Formula, System, Theory, Shortest Rh-C distance to the leaving ligand in the reactant [Å], Longest Rh-C distance to the leaving ligand in the reactant [Å], Total Wiberg-Mayer bond order to the leaving ligand, Bader charge on the leaving ligand in the reactant [e], Electronic dissociation energy to unrelaxed fragments [kJ/mol]
gas-phase reaction Rh(EtCp)(cod) → Rh(EtCp) + cod, "cod: 1,5-cyclooctadiene", PBE0-D3(BJ), 2.096, 2.110, 2.03, -0.23, 505
gas-phase reaction Rh(C5Me5)(cod) → Rh(C5Me5) + cod, "cod: 1,5-cyclooctadiene", PBE0-D3(BJ), 2.095, 2.109, 1.99, -0.29, 521
gas-phase reaction Rh(Me-amd)(cod) → Rh(Me-amd) + cod, "Me-amd: N,N'-dimethylacetamidinato, cod: 1,5-cyclooctadiene", PBE0-D3(BJ), 2.092, 2.115, 2.00, -0.16, 481
gas-phase reaction Rh(EtCp)(C2H4)2 → Rh(C2H4)2 + EtCp, -, PBE0-D3(BJ), 2.195, 2.280, 1.10, -0.20, 424